DFT results

We ran HSE on Hf₂TiNi [No. 123] and found that its computed electronic band gap is 0.0 eV.
When K₂CdGeS₄ [No. 121] is calculated with PBEsol+D3(BJ), the computed electronic band gap is 2.7 eV.
We ran r²SCAN on the (001) face of CuCo₂As₂O₈ [No. 2] (6.2 Å thin film) and found that its computed electronic band gap is 0.3 eV.
When a (001) film of AgBS₂ (thickness t ≈ 9 Å (ordered-cell indices), Se substitution at the outermost S sites) is calculated with HSE12, the computed electronic band gap is 3.0 eV.